Computed values

PBEsol on HSE06 geometries run on m-ZrO₂, Ta_Zr–Ga_Zr pair, charge +1, spin 1/2, about C1 symmetry, nucleus: Zr with 7 O at 2.04 to 2.30 Å, 2.3 Å from the atom with the most spin (remark: a lower, rearranged state exists; the isotropic part lacks core polarization) finished: axial hyperfine parameter b of ⁹¹Zr (defined by A∥ = a + 2b) = 0.39 MHz